| compound | case | method | remark | ¹⁷O quadrupolar coupling constant C_Q [MHz] |
|---|---|---|---|---|
| a-InGaZnO₄ cooled at a rate of 270 × 10¹² K/s | O atom (bonded to 1 In and 2 Ga; 3.06 Å from the defect) at an O vacancy holding one H (charge +1; as H on metal; the missing O was bonded to 1 In and 2 Ga; nearest metals Ga at 1.8 Å, Ga at 2.0 Å, In at 2.5 Å, In at 3.2 Å and Zn at 3.2 Å) | HSE06 on r²SCAN geometries | such values missed their lab check; a learned potential made the glass; includes a lasting rearrangement of the glass | 5.76 |